Computed values

Calculations on PrFe$_4$Sb$_{12}$ in Im-3 with r2SCAN yield a nearest neighbours (Fe–Sb) of 2.56 Å and a nearest neighbours (Pr–Sb) of 3.42 Å.